Calculations on a neutral Nb atom interacting with a neutral Tl atom in vacuum (lowest electronic state found, head-on collision, vs. center-of-mass energy) with scalar-relativistic ωB97M-V (remark: not checked against measurements) yield a distance of closest approach (at 300 eV) of 0.986 Å, a distance of closest approach (at 1000 eV) of 0.739 Å and a distance of closest approach (at 3000 eV) of 0.538 Å.
Calculations on an isolated pair of neutral Cu and Y atoms (lowest electronic state found, head-on collision, by centre-of-mass energy) with scalar-relativistic r2SCAN (remark: not checked against measurements) yield a distance of closest approach (at 1 eV) of 1.847 Å, a distance of closest approach (at 3 eV) of 1.721 Å, a distance of closest approach (at 10 eV) of 1.506 Å, a distance of closest approach (at 30 eV) of 1.282 Å, a distance of closest approach (at 100 eV) of 1.026 Å and a distance of closest approach (at 300 eV) of 0.807 Å.
Calculations on a neutral Ne atom interacting with a neutral Ge atom in vacuum (lowest electronic state found, head-on collision, vs. center-of-mass energy) with scalar-relativistic LDA (remark: not checked against measurements) yield a distance of closest approach (at 1000 eV) of 0.4287 Å and a distance of closest approach (at 3000 eV) of 0.2815 Å.
Calculations on a neutral Cu atom interacting with a neutral W atom in vacuum (lowest electronic state found, head-on collision, vs. center-of-mass energy) with scalar-relativistic MP2 (remark: not checked against measurements) yield a distance of closest approach (at 300 eV) of 0.859 Å.